Task: estimate the HSE06 result for an O vacancy with added Cl near the SiO$_{2}$/Si(001) interface (model 2) (0.8 Å into the Si from interface 1) (remark: one site in one model; not checked against measurements).
Answer: passivation energy relative to Cl$_{2}$ molecules (negative if exothermic) with the Fermi level at Si midgap -0.50 eV and ΔE$_{pass}$ (from HCl, 1/2 H$_{2}$ released, E$_{F}$ at Si midgap, negative if exothermic) 0.48 eV

Task: estimate the r²SCAN result for the Cl-decorated •Ge≡Ge_3 center in the near-interface region of a GeO$_{2}$/Ge(001) stack (1.4 Å into the Ge from interface 2) (remark: one site in one model; the site was built around H, so may be tight; a lower structure may be missing; not checked against measurements).
Answer: passivation energy relative to Cl$_{2}$ molecules (negative if exothermic) with the Fermi level at Ge midgap -0.84 eV and ΔE$_{pass}$ (from HCl, 1/2 H$_{2}$ released, E$_{F}$ at Ge midgap, negative if exothermic) 0.13 eV